Simulation summary

Compound; Symmetry; Functional; Result; expt.
RhIr6; R-3; DFT (r2SCAN); "ρ_calc 21.09 g/cc; energy above the convex hull of competing phases -1 meV per atom; E_coh 6.90 eV/atom; D(E_F) 0.93 per eV per atom"; -
BeSiN₂; Pmc2₁, No. 26; DFT (r2SCAN); "ρ_calc 3.26 g/cc; energy above the convex hull of competing phases 6 meV per atom; E_coh 5.90 eV/atom"; BeSiN2 (wurtzite, P63mc): density 3.24 g/cm³ (calculated from lattice parameters, X-ray)
Nb6AgTe; Cmcm; DFT (r2SCAN); "ρ_calc 8.27 g/cc; E_coh 5.52 eV/atom; D(E_F) 0.784 per eV per atom"; -
AlNiTa; Imma, No. 74; DFT (r2SCAN); "ρ_calc 10.67 g/cc; energy above the convex hull of competing phases -2 meV per atom; E_coh 5.89 eV/atom; D(E_F) 0.62 per eV per atom"; -
Sn₂Sc₈BaTe₈; Cmcm, No. 63; DFT (r2SCAN); "ρ_calc 5.46 g/cc; energy above the convex hull of competing phases 45 meV per atom; E_coh 4.40 eV/atom; D(E_F) 0.25 per eV per atom"; -
ZnSc₄HfAs₆O₂₄; Imm2, No. 44; DFT (r2SCAN); "ρ_calc 5.05 g/cc; energy above the convex hull of competing phases 18 meV per atom; E_coh 5.34 eV/atom"; -
Zn₆Pd₄Rh₄Te; P4mm, No. 99; DFT (r2SCAN); "ρ_calc 10.25 g/cc; energy above the convex hull of competing phases 51 meV per atom; E_coh 3.75 eV/atom; D(E_F) 0.27 per eV per atom"; -
Al₅Cu₂PtNi₂; P3m1, No. 156; DFT (r2SCAN); "ρ_calc 6.76 g/cc; energy above the convex hull of competing phases 94 meV per atom; E_coh 4.62 eV/atom; D(E_F) 0.29 per eV per atom"; -
KC₃ON₄H; C2/c, No. 15; DFT (r2SCAN); "ρ_calc 2.11 g/cc; energy above the convex hull of competing phases 40 meV per atom; E_coh 5.27 eV/atom"; -
Pt₇Te; I4/mmm, No. 139; r2SCAN+rVV10; "ρ_calc 17.95 g/cc; energy above the convex hull of competing phases 189 meV per atom; E_coh 5.57 eV/atom; D(E_F) 1.44 per eV per atom"; -
CaNi5Pt42; C2/m; DFT (r2SCAN); "ρ_calc 19.56 g/cc; energy above the convex hull of competing phases 27 meV per atom; E_coh 5.59 eV/atom; D(E_F) 1.18 per eV per atom"; -
SnScS₂Br; Pnma, No. 62; r2SCAN+rVV10; "ρ_calc 4.16 g/cc; energy above the convex hull of competing phases -12 meV per atom; E_coh 4.55 eV/atom"; -
L12 ZnPt₃; Pm3̄m, No. 221; DFT (r2SCAN); "ρ_calc 18.29 g/cc; energy above the convex hull of competing phases -5 meV per atom; E_coh 4.99 eV/atom; D(E_F) 0.91 per eV per atom"; -
Sn₆TiO₈; I4̄, No. 82; r2SCAN+rVV10; "ρ_calc 5.24 g/cc; E_coh 5.00 eV/atom"; -
orthorhombic K₃SbS₄; -; r2SCAN+rVV10; "ρ_calc 2.69 g/cc; energy above the convex hull of competing phases -42 meV per atom; E_coh 3.31 eV/atom"; -
Cs7SiAs7S15; P1; r2SCAN+rVV10; "ρ_calc 3.45 g/cc; energy above the convex hull of competing phases 50 meV per atom; E_coh 3.39 eV/atom"; -
Fe14Pd44BeSi; Pm; DFT (r2SCAN); "ρ_calc 10.65 g/cc; energy above the convex hull of competing phases 29 meV per atom; E_coh 4.41 eV/atom; D(E_F) 0.43 per eV per atom"; -